First-principles data

| Compound | Symmetry | System | Theory | Remark | Result |
|---|---|---|---|---|---|
| orthorhombic AlIn2BSb4 | Amm2 | - | r2SCAN+rVV10 | - | density of states within about 0.4 eV of the Fermi energy 0.077 states/eV per atom |
| trigonal Al2NbTi3N2 | P3m1 | manganese at the titanium position (Mn_Ti) (site 1 of 3), 1 out of 12 | N12 | - | density of states within about 0.4 eV of the Fermi energy 0.498 states/eV per atom; spin polarization ratio near the Fermi energy 2.70 %; largest on-site spin moment 2.361 μ_B |
| Sr2AgB2S6 | C2/m | - | WC | - | density of states within about 0.4 eV of the Fermi energy 0.137 states/eV per atom |
| tetragonal PdTa | P4/nmm | titanium at the palladium position (Ti_Pd), 1 out of 16 | HSE | - | density of states within about 0.4 eV of the Fermi energy 0.480 states/eV per atom |
| tetragonal AgPd4La2Si3 | P-4m2 | - | HSE | - | density of states within about 0.4 eV of the Fermi energy 0.426 states/eV per atom |
| orthorhombic MoW2SnS8 | Pmm2 | - | vdW-DF-cx | - | density of states within about 0.4 eV of the Fermi energy 0.216 states/eV per atom |
| tetragonal SnAgAu2 | P4/mmm | cadmium at the silver position (Cd_Ag), 1 out of 8 | HSE | - | density of states within about 0.4 eV of the Fermi energy 0.256 states/eV per atom |
| triclinic Sn4Mg2Sr | P-1 | neutral strontium monovacancy (V_Sr), periodic cell with 28 atoms | AM05 | - | density of states within about 0.4 eV of the Fermi energy 0.382 states/eV per atom |
| Ca2CoC2N2 | Ibam | - | GGA-PBEsol | - | density of states within about 0.4 eV of the Fermi energy 0.293 states/eV per atom |
| tetragonal In2ZnZr3 | P4/mmm | neutral oxygen interstitial defect (O_i), periodic cell with 24 atoms | HSE | - | density of states within about 0.4 eV of the Fermi energy 0.493 states/eV per atom |
| TiHf2NbTe8 | P1 | Se substituting for Te (site 8 of 8), 1 in 16 | DFT-LDA | - | density of states within about 0.4 eV of the Fermi energy 0.501 states/eV per atom |
| cubic CuZn3O4 | Pm-3m | - | HSE | - | density of states within about 0.4 eV of the Fermi energy 0.104 states/eV per atom |
| NbV4Pt5 | P4/mmm | Au substituting for Pt (site 3 of 3), 20% Au | TM | - | density of states within about 0.4 eV of the Fermi energy 0.893 states/eV per atom |
| Ca2PtRhSi2 | P21/m | - | r²SCAN | - | density of states within about 0.4 eV of the Fermi energy 0.514 states/eV per atom |
| tetragonal SnTi2Mg | P4/mmm | lead at the magnesium position (Pb_Mg), 1 out of 8 | r2SCAN+rVV10 | - | density of states within about 0.4 eV of the Fermi energy 0.862 states/eV per atom |
| orthorhombic IrMo5V6 | Immm | neutral molybdenum-on-vanadium antisite defect (Mo_V) (8-fold site), periodic cell with 24 atoms | HSE | - | density of states within about 0.4 eV of the Fermi energy 0.423 states/eV per atom |
| orthorhombic Mo8V2TiHf | Pmm2 | - | GGA-PBEsol | - | density of states within about 0.4 eV of the Fermi energy 1.001 states/eV per atom; energy relative to the composition-weighted average of TiV3Mo8 and Hf3TiMo8 in their P-4m2 forms 3.683 meV/atom |
| rhombohedral Ag2Sr3 | R-3 | - | r²SCAN | - | density of states within about 0.4 eV of the Fermi energy 0.719 states/eV per atom |
| hexagonal Al5W | P6_322 | molybdenum at the aluminum position (Mo_Al) (site 3 of 3), 1 out of 30 | r²SCAN | - | density of states within about 0.4 eV of the Fermi energy 0.268 states/eV per atom |
| orthorhombic Si8CGe7 | Pmm2 | antimony at the silicon position (Sb_Si) (site 4 of 6), 1 out of 16 | GGA-PBEsol | - | density of states within about 0.4 eV of the Fermi energy 0.108 states/eV per atom |
| rhombohedral InSrB2O6 | R-3 | neutral boron monovacancy (V_B), periodic cell with 40 atoms | HSE | - | density of states within about 0.4 eV of the Fermi energy 0.335 states/eV per atom |
| Ni4CuIn | F-43m | Zn substituting for Ni, 1 in 16 | r²SCAN | not the ground state; doubtful | density of states within about 0.4 eV of the Fermi energy 0.938 states/eV per atom |
| tetragonal SnIn3 | P4/mmm | gallium at the tin position (Ga_Sn), 1 out of 8 | r²SCAN | doubtful | density of states within about 0.4 eV of the Fermi energy 0.440 states/eV per atom |
| orthorhombic Au3Ba2Si | Pmm2 | neutral carbon interstitial defect (C_i), periodic cell with 24 atoms | r2SCAN+SOC | - | density of states within about 0.4 eV of the Fermi energy 0.453 states/eV per atom |